Simulation summary

r²SCAN predicts that Ba2AuGa4Al3 (space group P-4m2) has a theoretical band gap of 0.00 eV. r²SCAN predicts that Sc2MoAg (space group P4/mmm) has a reflectance (450 nm) of 49 %, a reflectance (550 nm) of 50 %, a reflectance (633 nm) of 55 % and a reflectance (650 nm) of 55 %. r²SCAN+rVV10 predicts that tetragonal Sr<sub>2</sub>CuO<sub>2</sub>Br<sub>2</sub> (space group No. 139) has a hole mass (in the ab plane) of 0.39 m_e. r²SCAN+rVV10 predicts that orthorhombic Cs<sub>2</sub>AgP (space group No. 63) has a mean Bader charge (Cs) of 0.70 e, a mean Bader charge (Ag) of -0.19 e and a mean Bader charge (P) of -1.20 e. r²SCAN+U+rVV10 gives NiPNO5 (space group Pmn21) an electron mass within layers of 8.5 m_e, an electron density of states mass of 26 m_e, an effective density of conduction states at 300 K of 3.2e+21 per cm³, a distance to the next conduction band of its spin of 0.00 eV, a hole mass of 17 m_e and a hole mass within layers of 12 m_e. r²SCAN predicts that monoclinic KSrRu<sub>2</sub>O<sub>8</sub> (space group No. 12) has a volume of 16.9 Å³ per atom. r²SCAN+U predicts that FeInAlF6 (space group C2) has an elastic constant (C44) of 10.1 GPa, an elastic constant (C55) of 9.6 GPa, an elastic constant (C66) of 5.5 GPa, an elastic constant (C15) of -3.7 GPa, an elastic constant (C25) of 3.8 GPa and an elastic constant (C35) of 0.2 GPa. r²SCAN gives tetragonal MgAg<sub>2</sub>Bi (space group No. 123) a field gradient Vzz (Mg) of 0.89 ×10²¹ V/m², a field gradient's asymmetry (Mg) of 0.00, a quadrupole coupling size (Mg) of 4.27 MHz, a highest NQR line (Mg) of 1.28 MHz, a field gradient Vzz (Ag) of -6.92 ×10²¹ V/m² and a field gradient's asymmetry (Ag) of 0.00. r²SCAN+rVV10 predicts that trigonal TlZnScCl6 (space group P-31c, No. 163) has a field gradient Vzz (Tl) of -5.32 ×10²¹ V/m², a field gradient's asymmetry (Tl) of 0.00, a field gradient Vzz (Zn) of -0.26 ×10²¹ V/m², a field gradient's asymmetry (Zn) of 0.00, a quadrupole coupling size (Zn) of 0.780 MHz and a highest NQR line (Zn) of 0.234 MHz. r²SCAN predicts that CoPd6Pt (space group C2/m) has a density of 12.7 g/cm³. r²SCAN+rVV10 predicts that triclinic C<sub>6</sub>H<sub>8</sub>O<sub>4</sub> (space group No. 1) has a hole mass (at 21° from a) of 3.8 m_e, a hole mass (at 20° from [1−10]) of 12 m_e and a hole mass (at 5° from the normal to the ab plane) of 22 m_e. r²SCAN predicts that SrZn7Al5 (space group Imm2) has a nearest neighbours (Zn–Zn) of 2.55 Å, a nearest neighbours (Zn–Al) of 2.61 Å, a nearest neighbours (Al–Al) of 2.68 Å and a nearest neighbours (Sr–Zn) of 3.13 Å.